Simulation summary

Calculations on a struck Si lattice atom in silicon carbide (SiC) in P63mc (polytype 4H, PKA site: one of the inequivalent sites, coordination: 4 C, cell: 192 atoms, 0 K, recoil angle: ~3° to [000-1] and 68° to a bonded neighbor's direction, impact parameter: 0.2 Å to C at 3.1 Å along the recoil axis) with r²SCAN molecular dynamics (remark: not checked against measurements; the damage lies in a narrow window, as a stronger kick left none) yield an Ed (any lasting lattice damage) of 41.0 eV and a displacement threshold Td for generating any Frenkel pair of 84.8 eV.
With r²SCAN molecular dynamics, we obtain for a struck W lattice atom in tungsten diselenide (WSe2) (2H polytype, 6-fold Se-coordinated, 150-atom supercell at 0 K, r2SCAN+rVV10 lattice constants, recoil along [-1 0.5 0.5 0.29], 24° from the nearest bond direction, impact parameter 1.0 Å to the Se atom 2.3 Å ahead) (remark: not checked against measurements) an Ed (any lasting lattice damage) of 34.2 eV and a displacement threshold Td for generating any Frenkel pair of 34.2 eV.
With r²SCAN molecular dynamics, we obtain for a struck O lattice atom in IGZO (InGaZnO4) (layered, Ga/Zn ordering, b < a < c, PKA with 2 Ga and 2 Zn nearest neighbours, 182 atoms at 0 K, fired in the [1 -0.3 -0.75] direction, 42° from the closest bond, track passing 0.3 Å from the O atom 2.6 Å ahead) (remark: this method missed its lab check in oxides; may be off, as a trajectory didn't conserve energy well; may depend on the k-points and the cell's size) an Ed (any lasting lattice damage) of 23.7 eV and a displacement threshold Td for generating any Frenkel pair of 23.7 eV.
With r²SCAN molecular dynamics, we obtain for a struck Si lattice atom in silica (SiO2) (low-quartz structure, supercell of 180 atoms at 0 K, struck atom bound to 4 O and launched along [-0.41 0.18 0.24 -1], 51° from the vector to one of them, O at forward distance 1.1 Å and lateral offset 1.2 Å) (remark: this method missed its lab check in oxides) an Ed (any lasting lattice damage) of 31.1 eV.